Formula & Symmetry & System & Method & Remark & Result \\
\hline
MnP-type NiSi & Pnma & H at an interstitial site & r²SCAN & - & binding energy of one added H atom -1.03 eV; volume that one added H atom takes up 3.3 Å³ \\
CsRh8Zn2Ga2As3 & P4/mmm & - & r²SCAN & - & volume 17.2 Å³/atom \\
RuOsTe4(001) surface & P2/m & - & r2SCAN+rVV10 & may be polar & surface energy 1.34 J/m2 \\
RbHfAsS & Pmmn & - & r²SCAN & - & shear modulus 13 GPa; Young's modulus 35 GPa \\